When CaInAlS<sub>4</sub> (space group Cmcm) is calculated with GW (G0W0 from r2SCAN), the calculated maximum bandgap in the neighbourhood of the Fermi energy is 3.079 eV and the calculated HOMO-LUMO energy gap ΔE<sub>HL</sub> is 3.079 eV.
When Ag replacing Zn (site 3 of 4) in BeZn<sub>4</sub>S<sub>3</sub>Te<sub>2</sub> (space group R3m) (x_Ag = 25%) is calculated with mTASK (remark: doubtful: the cells may be in different spin or electronic states, so their differences needn't come from the stated change), the calculated maximum bandgap in the neighbourhood of the Fermi energy is 1.237 eV.
When Ga replacing Sc (site 2 of 2) in Sc<sub>2</sub>AlN<sub>3</sub> (space group Pmmn) (1 out of 16) is calculated with DFT-HSE06, the calculated maximum bandgap in the neighbourhood of the Fermi energy is 1.589 eV and the calculated HOMO-LUMO energy gap ΔE<sub>HL</sub> is 1.589 eV.
We ran TASK on Si replacing Sb (site 1 of 4) in In<sub>2</sub>Al<sub>5</sub>Sb<sub>7</sub> (space group Imm2) (1 out of 14) and found that its calculated maximum bandgap in the neighbourhood of the Fermi energy is 1.562 eV and its calculated HOMO-LUMO energy gap ΔE<sub>HL</sub> is 0.000 eV.
When O replacing F (3-fold site) in KCd<sub>2</sub>F<sub>5</sub> (space group Immm) (1 out of 20) is calculated with DFT-HSE06 (remark: doubtful), the calculated maximum bandgap in the neighbourhood of the Fermi energy is 3.263 eV.
We ran DFT-PBEsol on a neutral Se vacancy defect (next to 1 Cd and 3 Hg) in Cd<sub>5</sub>HgS<sub>3</sub>Se<sub>3</sub> (space group P3m1) (48-atom host supercell) and found that its calculated maximum bandgap in the neighbourhood of the Fermi energy is 0.396 eV and its calculated HOMO-LUMO energy gap ΔE<sub>HL</sub> is 0.396 eV.
We ran revPBE0 on neutral H in an interstitial position in Na<sub>2</sub>CaSnBr<sub>6</sub> (space group R3) (30-atom host supercell) and found that its calculated maximum bandgap in the neighbourhood of the Fermi energy is 2.636 eV, its calculated HOMO-LUMO energy gap ΔE<sub>HL</sub> is 2.102 eV, its cell spin magnetic moment is 1 Bohr magnetons and its largest atomic spin magnetic moment is 0.312 Bohr magnetons.
When Ca substituting for Y in YInAlN3 (space group P21) (1 in 6) is calculated with DFT-PBEsol, the calculated maximum bandgap in the neighbourhood of the Fermi energy is 1.905 eV and the calculated HOMO-LUMO energy gap ΔE<sub>HL</sub> is 0.000 eV.
When Zr incorporated on the Ni sublattice in 2H-BaNiO3 (1 out of 6) is calculated with DFT-PBEsol, the calculated maximum bandgap in the neighbourhood of the Fermi energy is 1.160 eV and the calculated HOMO-LUMO energy gap ΔE<sub>HL</sub> is 1.160 eV.
We ran DD-RSH-CAM on a neutral As vacancy defect (site 3 of 3) in ordered AlP<sub>0.25</sub>As<sub>0.75</sub> (space group Pm) (32-atom host supercell) and found that its calculated maximum bandgap in the neighbourhood of the Fermi energy is 0.887 eV, its calculated HOMO-LUMO energy gap ΔE<sub>HL</sub> is 0.715 eV, its cell spin magnetic moment is 1 Bohr magnetons and its largest atomic spin magnetic moment is 0.081 Bohr magnetons.
When Hf2SnGeO8 (space group Cmm2) is calculated with r2SCAN+SOC, the calculated maximum bandgap in the neighbourhood of the Fermi energy is 3.235 eV and the calculated HOMO-LUMO energy gap ΔE<sub>HL</sub> is 3.235 eV.
We ran M08-HX on In<sub>3</sub>Se<sub>2</sub>S (space group P3m1) and found that its calculated maximum bandgap in the neighbourhood of the Fermi energy is 3.294 eV and its calculated HOMO-LUMO energy gap ΔE<sub>HL</sub> is 3.294 eV.